Computed values

GGA-PBEsol predicts that a (11-20) film of LaGa2 (about 8 Å thick, with Ge for the outermost Ga) has a mean nearest-neighbour distance of 2.738 Å, a separation of the outermost nuclei along the surface normal of 6.519 Å and a substituent–host nearest-neighbor distance in the film of 2.489 Å.

optB88-vdW predicts that the (11-20) surface of InAlAsSb (space group R3m) (6.5 Å film) has a VBM depth below vacuum of 5.04 eV.